Simulation summary

| compound | case | functional | remark | N(E_F) in cation plane 7 [per eV per cation] | N(E_F) in cation plane 8 [per eV per cation] | N(E_F) in cation plane 9 [per eV per cation] | N(E_F) in cation plane 10 [per eV per cation] | N(E_F) in cation plane 11 [per eV per cation] | N(E_F) in cation plane 12 [per eV per cation] |
|---|---|---|---|---|---|---|---|---|---|
| T-phase (P4mm) PbTiO3 (001) layer between two grounded Pt (001) contacts | 17 cation planes thick, ending in PbO, fcc Pt strained to fit the film, abrupt single-domain model, with Sr in place of all the outermost cations at its top interface, polarized toward the top interface, planes counted from the interface that the polarization points away from | r2SCAN+rVV10 | not checked against measurements | 7.5e-06 | 1.2e-05 | 3.8e-06 | 1.1e-05 | 3e-05 | 0.00078 |